crystal, space group, system, experiment, theory, result
zinc-blende AlP, F-43m, -3% biaxial strain in the (110) plane, "unstrained AlP (cubic, F-43m): density = 2.4 g/cm³ (300 K)", DFT (PBE), density 2.402 g/cm³; mean distance to the nearest neighbour 2.339 Å; shortest distance from Al to its first shell of neighbours 2.339 Å; longest distance from Al to its first shell of neighbours 2.369 Å; strain normal to the (110) plane 2.073 %
LaYRu4Sb4, "C2/m, monoclinic", under uniaxial strain of -0.75% in the [001] direction, -, DFT (PBE), "density of states within about 0.2 eV of the Fermi level 0.477 states/eV per atom; energy relative to the unstrained cell 0.406 meV/atom; uniaxial stress, positive in tension -0.745 GPa"